First-principles data

When the reaction [C2H5S]* + MoO2Cl2 → Cl* + [C2H5S]MoO2Cl* at a full inhibitor layer of ethanethiol (bound by EtSH → C2H5S* + ½ H2; 5.9 per nm²) on clean molybdenum (110) surface (cell footprint 1.54 nm²) is calculated with rev-vdW-DF2//r²SCAN+rVV10 (remark: not checked against measurements; from a constrained structure, not a true saddle; its electronic state is in doubt; the top may be a constrained point on the way into the layer), the transition-state energy referenced to the reactants at infinite separation is 0.42 eV.
When RuCp2 adsorbed on Si(100)-(2×1), with one NH2 and one H on each dimer, and every NH2 on the same side of the row (molecular adsorption, coverage 0.85 nm⁻²) is calculated with r²SCAN+rVV10 (remark: not checked against measurements), the energy of adsorption, negative when adsorption is favorable is -0.66 eV.
When the aqueous cleavage of the In-O bond of [In(OH)3-OSi(OH)3]⁻ (a cluster model of a silicate of In) by HF (3 further explicit waters, etchant at 1 mol/L, a path on which the metal first binds the new group) is calculated with B3LYP-D4/C-PCM (remark: this method missed its lab check; the metal has fewer neighbors than in many solids, so may react far more easily than its film; the metal may hold too few waters; ωB97M-V's barriers on metals are below measured ones; forms with a further bridge, which can be much lower, were left out), the free-energy increase ΔG at 25 °C between the two states identified by ωB97M-V as setting the barrier is 24.7 kJ/mol.
When the gas-phase reaction Pt(MeCp)Me3 + NH3 → Pt(MeCp)Me2(NH2) + CH4 is calculated with ωB97M(2)//PBE0-D3(BJ) (remark: not checked against measurements), the reaction enthalpy at 298 K is 20.8 kJ/mol.
When the reaction O-H* + RuO4 → O-RuO3(OH)* at a full inhibitor layer of butanoic acid (bound by nPrCOOH + OH* → C4H7O2* + H2O; 3.4 per nm²) on amorphous SiO2 with 4.1×10¹⁴ OH/cm² (cell footprint 1.45 nm²) is calculated with optB88-vdW//r²SCAN+rVV10 (remark: not checked against measurements; an unconfirmed saddle; one patch of a glass that a learned potential made; the slab has a lower form), the transition-state energy referenced to the reactants at infinite separation is 1.38 eV, the activation barrier from the adsorbed state is 1.98 eV and the ΔE‡ shift of the TS level by the inhibitor (inhibited − uninhibited, best site on each) is 0.84 eV.
When lone titanium adatom on suspended monolayer 1H-WS2 with one W vacancy and its entire first S coordination shell of six atoms also vacant (landing site, 74 atoms in the sheet supercell) is calculated with r²SCAN+rVV10, the highest occupied eigenvalue aligned to the electrostatic vacuum potential on the atom's side is -5.74 eV and the lowest unoccupied molecular orbital (LUMO) energy with respect to the vacuum on the atom's side of the sheet is -5.41 eV.
When H2O over fluorinated m-HfO2(001) (7.6 F_br per nm²) (molecular adsorption, coverage 0.95 nm⁻²) is calculated with ωB97M-V//r²SCAN+rVV10 (remark: not checked against measurements; one of several forms of this termination; the surface is metastable, as it has a lower form), the energy of adsorption, negative when adsorption is favorable is -1.35 eV.
We ran LAK on r²SCAN geometries on an O atom (bonded to 1 In, 1 Ga and 1 Zn; 2.96 Å from the defect) at an O vacancy holding one H (charge -1; as H on metal; the missing O was bonded to 2 In and 1 Zn; nearest metals In at 2.0 Å, In at 2.1 Å, Zn at 2.7 Å, Zn at 3.5 Å and In at 3.6 Å) in reduced-density amorphous InGaZnO4 (ρ = 5.53 g cm⁻³) (remark: such values missed their lab check; a learned potential made the glass; it may ionize in a larger cell; metals trap two of the electrons, and in HSE06 such forms are almost never as stable as charge +1) and found that its C_Q (e²qQ/h) of ¹⁷O is 4.71 MHz.
We ran r²SCAN-D4/SMD//B3LYP-D4 on the aqueous cleavage of the Si-Ge bond of SiH(GeH3)(SiH3)-GeH3 (a cluster model of SiGe) by water (3 further explicit waters, in pure water, associative path) (remark: this method missed its lab check; the change with temperature is unreliable; rough, as its top isn't a saddle; ωB97M-V's barriers for Ge and SiGe are far above those from measured etch rates) and found that its log10 of the pseudo-first-order Eyring rate constant per bond in s⁻¹ at 80 °C in pure water is -5.9 and its log10 of the pseudo-first-order Eyring rate constant per bond in s⁻¹ at 160 °C in pure water is -3.8.
We ran r²SCAN+rVV10 on the reaction NH3(g) → NH2* + H* (dissociative adsorption) at the two atoms of one dimer (bare Ge and bare Ge) on clean silicon (001) surface with a 2×1 reconstruction (cell cross-section 2.36 nm² parallel to the surface) (remark: not checked against measurements; the adsorbed state is at another site) and found that its adsorption energy before reaction, E(adsorbed) − E(separated) is -1.62 eV.
We ran r²SCAN+rVV10 on tricarbonyl(2,3-dimethylbutadiene)ruthenium adsorbed on β-Si3N4(0001) with 6.0 NH2 and 6.0 NH per nm² (molecular adsorption, coverage 0.67 nm⁻²) and found that its distortion energy of the surface on adsorption is 0.01 eV, its deformation energy of the adsorbate is 0.01 eV, its interaction energy of the deformed adsorbate and surface is -0.63 eV and its ΔEc,nl on adsorption (nonlocal dispersion term) is -0.41 eV.
We ran HSE on Li on Zn's site in ZnTe [F-43m] (remark: not checked against measurements) and found that its highest stable charge state is 0.00 e and its q_min (lowest stable charge state) is -1 e.